Calculated properties

GFN1-xTB (tight binding) run on In3PAs2 in Imm2 finished: energy relative to the C2 order with 50% unlike pairs = -0.806 meV/atom
DFT-LDA run on Mg2Cd2ZnHgTe6 in P1, ordering with C2 symmetry, 75% of pairs unlike finished: energy relative to the C2 order with 50% unlike pairs = 0.830 meV/atom
GGA-PBE run on TaNb3N4 in C2, C2 order with 44% unlike pairs (remark: doubtful: it includes the strain energy of another functional's geometry) finished: energy relative to the C2 order with 50% unlike pairs = -0.752 meV/atom